DFT results

PET-OMat-S (machine-learned potential) gives the (101) Nb₄GaSb₂ surface (space group I4/mcm, tetragonal) (film 4.5 angstroms in thickness) a surface energy per unit area of 1.42 J m⁻². optB88-vdW predicts that Zr₂AuAg (space group I4/mmm, tetragonal) has a DOS near E_F (about ±0.2 eV) of 1.049 states/eV per atom and an average v_F of 4.973 10⁵ m/s. hybrid DFT (HSE06) predicts that the (0001) Au₂AgZn₄ surface (space group R-3m, rhombohedral) (film 6.9 angstroms in thickness) has a calculated band gap of 0.00 eV. DFT-PBEsol predicts that the neutral C vacancy (VC) in Hf₂InC MAX phase (simulation box of 32 atoms) has a DOS near E_F (about ±0.4 eV) of 0.339 states/eV per atom. hybrid DFT (HSE06) predicts that the (11-20) NiRhF₆ surface (space group P312, trigonal) (film 9.5 angstroms in thickness) (remark: doubtful: it includes the strain energy of another functional's geometry) has a surface energy per unit area of 1.15 J m⁻². DFT (r2SCAN) predicts that a Sb substitutional on Te (SbTe) (site 2 of 3) in Cd₅ZnSe₃Te₃ (space group P3m1, trigonal) (1 in every 9 substituted) has a lattice parameter along the a axis of 4.410 Å, a c-axis length of 21.97 Å, a ⟨d_NN⟩ (dopant site, 4-fold coordination) of 2.656 Å and a relative change in mean atomic volume of -0.181 %. DFT (LDA) predicts that Ti₆RhCu (space group I4/mmm, tetragonal) has a DOS near E_F (about ±0.2 eV) of 0.986 states/eV per atom. N12 predicts that the (10-10) Rh₂Ga₂Ge surface (space group P-3m1, trigonal) (film 3.6 angstroms in thickness) has a calculated band gap of 0.00 eV. optB88-vdW predicts that the (010) monoclinic WP₂ surface (film 9.4 angstroms in thickness) (remark: doubtful: it includes the strain energy of another functional's geometry) has a surface energy per unit area of 1.94 J m⁻². DFT (r2SCAN) gives In substituting for Sn in hexagonal Mn3Sn (space group P63/mmc) (1 in 6) (remark: doubtful: the cell may not be fully relaxed) a lattice parameter along the a axis of 5.676 Å, a c-axis length of 4.532 Å, a ⟨d_NN⟩ (dopant site, 12-fold coordination) of 2.845 Å and a relative change in mean atomic volume of -4.553 %. DFT (r2SCAN) predicts that the (10-10) ZnIr₂Sn₂ surface (space group P-3m1, trigonal) (film 11.3 angstroms in thickness) has a vacuum work function of 4.64 eV. r2SCAN+D3(BJ) predicts that a Bi substitutional on S (Bi_S) (next to 3 Pt) in a sheet of VPt₃S₂Se₆ (1 in every 6 substituted) (remark: doubtful: it includes the strain energy of another functional's geometry) has an energy of substitution of 1.12 eV.